DFT results

| Formula | Space group | System | Method | Remark | net spin within the atom's Voronoi cell [electrons] |
|---|---|---|---|---|---|
| monoclinic HfO2 | P21/c | Sr on Hf's site next to Ta on Hf's site, charge 0, spin 1/2, about C1 symmetry, nucleus: Hf with 7 O at 2.03 to 2.23 Å, 3.09 Å from the atom with the most spin | r²SCAN on HSE06 geometries | - | -0.004 |
| monoclinic ZrO2 | P21/c | Ta on Zr's site next to interstitial H, charge +1, spin 1/2, about C1 symmetry, nucleus: Zr with 7 O at 2.05 to 2.26 Å, 3.54 Å from the atom with the most spin | PBEsol on HSE06 geometries | this charge is never the stable one | 0.012 |
| 4H-SiC | P6₃mc, #186 | B substitutional on C complexed with Si on the C site, 4H polytype, charge 0, spin 1/2, on the quasi-cubic site of C and the quasi-cubic site of C, about C1 symmetry, nucleus: Si with 4 C at 1.88 to 1.89 Å, 4.78 Å from the atom with the most spin | r²SCAN on HSE06 geometries | - | 0.011 |